Simulation summary

Task: estimate the HISS result for the orthorhombic NbW₂Mo (010) surface (space group Immm, #71) (6.7 Å film).
Answer: E_vac − EF 4.85 eV

Task: estimate the r²SCAN result for the monoclinic Sr₂PtI (001) surface (space group P2₁/m, #11) (9.0 Å film).
Answer: E_vac − EF 2.96 eV

Q: What does GGA-PBEsol give for the trigonal WTiSiC₃ (11-20) surface (space group P3m1, #156) (9.5 Å film)?
A: The E_vac − EF is 4.26 eV.

Q: What does HSE give for the orthorhombic In₂BiTe (010) surface (space group Cmcm, #63) (8.9 Å film)?
A: The E_vac − EF is 4.71 eV.

Q: What does GGA-PBEsol give for the (110) surface of Mg4La2PtAg (space group Amm2) (7.8 Å film)?
A: The E_vac − EF is 3.51 eV.

Q: What does r²SCAN give for a 2D sheet of rhombohedral Ag₂MoBr₆ (space group R-3, #148) (2 layers)?
A: The E_vac − EF is 6.35 eV.

Q: What does r²SCAN give for a thin (100)-oriented layer of La₂ScGe₂ (about 8 Å thick (on the ordered crystal's own axes), with Y for the outermost La)?
A: The E_vac − EF is 3.01 eV.

Task: estimate the r2SCAN+rVV10 result for the tetragonal TiTa (001) surface (space group P4/nmm, #129) (6.4 Å film).
Answer: E_vac − EF 3.35 eV

Task: estimate the optPBE-vdW result for a thin (100)-oriented layer of K₂PdS₂ (about 9 Å thick).
Answer: E_vac − EF 2.99 eV

Task: estimate the HISS result for the (101) surface of Rh4Pt5Zn (space group P4/mmm) (5.4 Å film).
Answer: E_vac − EF 5.09 eV

Task: estimate the GGA-PBEsol result for the orthorhombic Ta₂Nb₃Ru (010) surface (space group Cmmm, #65) (13.6 Å film).
Answer: E_vac − EF 4.49 eV

Q: What does mBEEF give for the (001) surface of YNiIn2 (space group Cmcm) (7.3 Å film)?
A: The E_vac − EF is 4.12 eV.

Q: What does HSE06+D3(BJ) give for a Bi atom occupying a Se lattice site (site 2 of 3) in a sheet of PdSe₆I₂ (1 in 24) (remark: doubtful: a missing or small moment may come from starting with too little spin, or none)?
A: The E_vac − EF is 4.84 eV.

Task: estimate the GGA-PBEsol result for the tetragonal AgSn (110) surface (space group I4/m, #87) (15.0 Å film).
Answer: E_vac − EF 4.24 eV

Task: estimate the r2SCAN+SOC result for the (001) surface of Pt2Cu13 (space group P-1) (10.9 Å film).
Answer: E_vac − EF 4.67 eV

Q: What does r²SCAN give for the monoclinic Sc₆Se₂S₃ (010) surface (space group C2/m, #12) (5.5 Å film)?
A: The E_vac − EF is 3.38 eV.